DFT results

W₂Re₂S₇Se (space group P3m1, no. 156)
functional: DFT-PBE
density of states N(E) averaged over approximately EF ± 0.4 eV: 0.386 states/eV per atom

rhombohedral Bi (space group R-3m)
functional: PBE+D3
remark: doubtful
density of states N(E) averaged over approximately EF ± 0.4 eV: 0.175 states/eV per atom

SnGe₂Sb₂S₆ (space group R3m, no. 160)
functional: rSCAN
density of states N(E) averaged over approximately EF ± 0.4 eV: 0.147 states/eV per atom

K4CrPtF12 (space group R-3m), +1% biaxial strain in the (0001) plane
functional: DFT-PBE
remark: doubtful
density of states N(E) averaged over approximately EF ± 0.4 eV: 0.218 states/eV per atom
spin polarization near the Fermi level: 97.61 %

Mo₂Re₂S₇Se (space group P3m1, no. 156)
functional: DFT-PBE
density of states N(E) averaged over approximately EF ± 0.4 eV: 0.403 states/eV per atom

W2MoReSe8 (space group P3m1), -2.25% biaxial strain in the (10-10) plane
functional: LAK
density of states N(E) averaged over approximately EF ± 0.4 eV: 0.135 states/eV per atom
spin polarization near the Fermi level: 64.60 %
largest local spin magnetic moment μ_spin: 1.014 μ_B

HfNb₂TiSi₈ (space group Cm, no. 8)
functional: DFT-PBE
density of states N(E) averaged over approximately EF ± 0.4 eV: 0.405 states/eV per atom

Ta5Pt3Si8 (space group Pm), +2.25% biaxial strain in the (001) plane
functional: DFT-PBEsol
density of states N(E) averaged over approximately EF ± 0.4 eV: 0.425 states/eV per atom
energy relative to the unstrained structure: 10.69 meV per atom
average in-plane normal stress (+ tensile, − compressive): 4.789 GPa

Sb3B5N8 (space group P3m1)
functional: DFT (LDA)
density of states N(E) averaged over approximately EF ± 0.4 eV: 0.094 states/eV per atom

Si₅GeSb₈ (space group Pm, no. 6)
functional: DFT-PBEsol
remark: doubtful
density of states N(E) averaged over approximately EF ± 0.4 eV: 0.294 states/eV per atom

KW₂O₄ (space group Fd3̄m, no. 227), P = 3 GPa
functional: DFT-PBE
density of states N(E) averaged over approximately EF ± 0.4 eV: 1.086 states/eV per atom

Zr₂Mo₂C₃Si (space group P6₃mc, no. 186), +1.5% [11̄00] uniaxial strain
functional: r2SCAN+rVV10
density of states N(E) averaged over approximately EF ± 0.4 eV: 0.360 states/eV per atom